interphase-boundary diffusion of H along coincidence-matched Mo(110)/β-Si₃N₄(0001) (15:2 coincidence cell, rotation angle 19.5°, Si₃N₄ strained by 3.6% and 1.5%) was studied in DFT (PBEsol) (remark: the same calculation in r2SCAN missed its lab check; an idealized interface), where its segregation energy from its most stable site in bulk Mo (negative if bound) equals -1.04 eV.